PBEsol gives a (101)-oriented EuOBr surface (space group P4/nmm) (10.6 Å film) a total magnetic moment per atom of 2.00 μB per atom. HSE06 predicts that a (110)-oriented Zr2CrZn surface (space group P4/mmm) (11.5 Å film) has a total magnetic moment per atom of 0.53 μB per atom.